Computed values

When the reaction Hf* + 4 F* + 3 HNMe2(g) → Hf vacancy + HfF(NMe2)3(g) + 3 HF(g) at a top Hf atom (originally bonded to 6 F; already out on the surface, 6.3 Å from its lattice site) on fluorinated monoclinic HfO2(-111), with 18.3 F per nm² (in a rebuilt form of the surface, 1.31 nm² cell) is calculated with HSE06-D3(BJ)//r2SCAN+rVV10 (remark: r2SCAN+rVV10 missed its lab check on which materials etch; the last uptake includes an O atom's return to its site; the surface has many rebuilt forms, and lower ones may exist; the surface is metastable, as it has a lower form), the overall reaction energy, normalized per atom removed is 5.73 eV.

When the etch reaction SnF4(s) + 4 CH3SH(g) → Sn(SCH3)4(g) + 4 HF(g) of solid SnF4 [I4/mmm] is calculated with ωB97M-V//r2SCAN+rVV10 (remark: only r2SCAN+rVV10 has a lab check's verdict), the overall reaction energy, normalized per atom removed is 1.32 eV.

When the reaction Al* + 3 F* + THF(g) → AlF3(THF)(g) at the added Al atom (originally bonded to 5 F) on α-AlF3 (01-12) surface with one additional AlF3 unit on it (lateral cell area of 1.92 nm²) is calculated with HSE06-D3(BJ)//r2SCAN+rVV10 (remark: not checked against measurements), the overall reaction energy, normalized per atom removed is 1.51 eV.

We ran ωB97M-V//r2SCAN+rVV10 on the reaction Sc* + 3 F* + 3 NH3(g) → Sc vacancy + Sc(NH2)3(g) + 3 HF(g) at a top Sc atom (originally bonded to 5 F) on ScF3(100) at its fivefold site (1.62 nm² cell) (remark: r2SCAN+rVV10 missed its lab check on which materials etch; includes a rearrangement of the surface; the vacancy's form may be peculiar to r2SCAN+rVV10) and found that its overall reaction energy, normalized per atom removed is 9.49 eV.

We ran rev-vdW-DF2//r2SCAN+rVV10 on the reaction Zr* + 4 F* + 4 CH4(g) → Zr vacancy + Zr(CH3)4(g) + 4 HF(g) at a top Zr atom (originally bonded to 6 F) on ZrF4 (amorphous) (lateral cell area of 1.39 nm²) (remark: r2SCAN+rVV10 missed its lab check on which materials etch; one site of one small amorphous model) and found that its overall reaction energy, normalized per atom removed is 12.21 eV.

We ran HSE06-D3(BJ)//r2SCAN+rVV10 on the reaction Ga* + 3 F* + C2H6(g) → GaF2(C2H5)(g) + HF(g) at the added Ga atom (originally bonded to 6 F) on GaF3(01-12) with an extra GaF3 formula unit (lateral cell area of 2.01 nm²) (remark: r2SCAN+rVV10 missed its lab check on which materials etch) and found that its overall reaction energy, normalized per atom removed is 2.99 eV.